Simulation summary

Formula	Symmetry	Theory	Result
C24H42As2Br2Pd	P-1	r2SCAN+rVV10	⟨q_Bader⟩(Pd) 0.22 e; ⟨q_Bader⟩(C) -0.12 e; ⟨q_Bader⟩(As) 0.96 e; ⟨q_Bader⟩(H) 0.04 e; ⟨q_Bader⟩(Br) -0.50 e
MgTaNi2	P4/mmm	r2SCAN	⟨q_Bader⟩(Mg) 1.54 e; ⟨q_Bader⟩(Ta) 0.91 e; ⟨q_Bader⟩(Ni) -1.23 e
orthorhombic Cu3Se2Te2Ti	Cmm2	r2SCAN	⟨q_Bader⟩(Cu) 0.26 e; ⟨q_Bader⟩(Ti) 1.52 e; ⟨q_Bader⟩(Te) -0.41 e; ⟨q_Bader⟩(Se) -0.74 e
orthorhombic AuNaSn	Pnma	r2SCAN	⟨q_Bader⟩(Na) 0.82 e; ⟨q_Bader⟩(Au) -1.11 e; ⟨q_Bader⟩(Sn) 0.29 e
monoclinic C8H5MnO3	P21/c	r2SCAN+rVV10	⟨q_Bader⟩(Mn) 1.04 e; ⟨q_Bader⟩(H) 0.11 e; ⟨q_Bader⟩(C) 0.26 e; ⟨q_Bader⟩(O) -1.22 e
monoclinic F5HRu	C2/c	r2SCAN+rVV10	⟨q_Bader⟩(Ru) 2.20 e; ⟨q_Bader⟩(H) 0.74 e; ⟨q_Bader⟩(F) -0.59 e
monoclinic Co2Ge4Ho3	C2/m	r2SCAN	⟨q_Bader⟩(Ho) 1.53 e; ⟨q_Bader⟩(Co) -0.37 e; ⟨q_Bader⟩(Ge) -0.96 e
LiBaYCl6	P-31c	r2SCAN+rVV10	⟨q_Bader⟩(Li) 0.92 e; ⟨q_Bader⟩(Ba) 1.65 e; ⟨q_Bader⟩(Y) 2.19 e; ⟨q_Bader⟩(Cl) -0.79 e